First-principles data

| formula | symmetry | case | theory | remark | electron band mass [m_0] |
|---|---|---|---|---|---|
| Al2As2GaP | Cm, #8 | +3.6% uniaxial strain along [100] | AM05 | - | 0.35 |
| Al2Mg3N4 | C2/c, #15 | +2.4% uniaxial strain along [100], other dimensions held | DFT (r2SCAN) | - | 0.28 |
| CdZn3SeTe3 | Pmm2 | - | DFT-PBEsol | - | 0.08 |
| indium monoselenide | - | atomically thin sheet, +2% uniaxial strain along a shortest lattice vector | rSCAN | - | 0.32 |
| ordered Sn0.75Ge0.25O | C2/m, #12 | +3% uniaxial strain along [001] | rev-vdW-DF2 | - | 0.33 |
| CsPt2S3 | R-3m, #166 | - | DFT (r2SCAN) | - | 0.53 |
| HfWO5 | I4mm | - | DFT-PBE | - | 0.46 |
| calcium carbonate | Pnma, #62 | +2.4% biaxial strain in the (001) plane | DFT-PBE | - | 1.49 |
| GaGe2S5Sb | - | atomically thin sheet | DFT-PBE | doubtful | 0.93 |
| rhombohedral KNbO3 | R3m | - | DFT (r2SCAN) | - | 0.79 |
| C3O8Ti | C2/m, #12 | - | DFT-PBE | doubtful: the gap is so narrow that the bands may be inverted | 0.71 |
| lead fluosilicate | R-3, #148 | +0.5% biaxial strain in the (10-10) plane | DFT (LDA) | - | 0.85 |
| orthorhombic LISe | - | -1% biaxial strain in the (010) plane | WC | - | 0.21 |
| Al6As3P2Sb | Cm, #8 | on the lattice of Ga6P2As3Sb | DFT-PBE | - | 0.33 |
| ordered SrHf0.5Ti0.5O3 | I4/m, #87 | - | DFT-PBEsol | doubtful | 0.77 |
| aluminium arsenate | I-4, #82 | +1.6% biaxial strain in the (001) plane, other dimensions held | DFT-PBEsol | - | 0.60 |